DFT results

Formula; Symmetry; Method; Remark; Energy relative to the composition-weighted average of BaSi2 and BaGe2 in their P4332 forms [meV/atom]
Ba4SiGe7; R3, No. 146; DFT-PBEsol; -; 2.64
Ba4Si5Ge3; R3; sX-LDA; doubtful: it includes the strain energy of another functional's geometry; 7.618